DFT results

At the DFT-PBEsol level, Mg2CdZn3O6 (space group Cm) shows a mean atomic volume of 12.5 Å^3/atom.